Sc6NbAl5 in Immm was studied in r2SCAN, where its elastic stiffness constant C11 equals 175 GPa, its elastic stiffness constant C12 equals 73.1 GPa, its elastic stiffness constant C13 equals 7.5 GPa, its elastic stiffness constant C22 equals 115 GPa, its elastic stiffness constant C23 equals 69.3 GPa and its elastic stiffness constant C33 equals 177 GPa. Within r2SCAN, Y3CuS2 in Immm is found to have an elastic stiffness constant C44 of 30.1 GPa, an elastic stiffness constant C55 of 69.2 GPa and an elastic stiffness constant C66 of 31.9 GPa. Within r2SCAN, CrZn15 in P-6m2 is found to have an elastic stiffness constant C11 of 141 GPa, an elastic stiffness constant C12 of 65.1 GPa, an elastic stiffness constant C13 of 73.4 GPa, an elastic stiffness constant C33 of 143 GPa and an elastic stiffness constant C44 of 40.0 GPa. Within r2SCAN, Sc2CoGe2 in C2/m is found to have an elastic stiffness constant C11 of 200 GPa, an elastic stiffness constant C12 of 77.4 GPa, an elastic stiffness constant C13 of 55.6 GPa, an elastic stiffness constant C22 of 202 GPa, an elastic stiffness constant C23 of 61.1 GPa and an elastic stiffness constant C33 of 213 GPa. C4H6O3 in P21/c was studied in r2SCAN+rVV10, where its elastic stiffness constant C46 equals -1.8 GPa. Within r2SCAN, BaRh2Al9 in P6/mmm is found to have an elastic stiffness constant C11 of 166 GPa, an elastic stiffness constant C12 of 63.6 GPa, an elastic stiffness constant C13 of 45.3 GPa, an elastic stiffness constant C33 of 159 GPa and an elastic stiffness constant C44 of 71.4 GPa. Within r2SCAN, YMg4Au5 in P4/mmm is found to have an elastic stiffness constant C11 of 111 GPa, an elastic stiffness constant C12 of 77.9 GPa, an elastic stiffness constant C13 of 77.4 GPa, an elastic stiffness constant C33 of 126 GPa, an elastic stiffness constant C44 of 49.4 GPa and an elastic stiffness constant C66 of 52.4 GPa. Within r2SCAN, NiPtZn3Sn2 in P63/mmc is found to have an elastic stiffness constant C11 of 166 GPa, an elastic stiffness constant C12 of 93.5 GPa, an elastic stiffness constant C13 of 82.0 GPa, an elastic stiffness constant C33 of 219 GPa and an elastic stiffness constant C44 of 53.2 GPa. Within r2SCAN+rVV10, CaFeC in P4/nmm is found to have an elastic stiffness constant C11 of 162 GPa, an elastic stiffness constant C12 of 46.0 GPa, an elastic stiffness constant C13 of 23.3 GPa, an elastic stiffness constant C33 of 94.6 GPa, an elastic stiffness constant C44 of 19.7 GPa and an elastic stiffness constant C66 of 91.1 GPa. HgCdTe2 in Cm was studied in r2SCAN+rVV10, where its elastic stiffness constant C44 equals 17.4 GPa, its elastic stiffness constant C55 equals 14.3 GPa, its elastic stiffness constant C66 equals 9.9 GPa, its elastic stiffness constant C15 equals 2.1 GPa, its elastic stiffness constant C25 equals 4.7 GPa and its elastic stiffness constant C35 equals -6.6 GPa. Within r2SCAN, Tb2Re3Si5 in P4/mnc is found to have an elastic stiffness constant C11 of 333 GPa, an elastic stiffness constant C12 of 124 GPa, an elastic stiffness constant C13 of 109 GPa, an elastic stiffness constant C33 of 243 GPa, an elastic stiffness constant C44 of 89.9 GPa and an elastic stiffness constant C66 of 119 GPa. Within r2SCAN, CrO(SeO4) in P-1 is found to have an elastic stiffness constant C44 of 79.0 GPa, an elastic stiffness constant C55 of 82.6 GPa, an elastic stiffness constant C66 of 53.1 GPa, an elastic stiffness constant C14 of 15.6 GPa, an elastic stiffness constant C15 of 1.1 GPa and an elastic stiffness constant C16 of 40.3 GPa.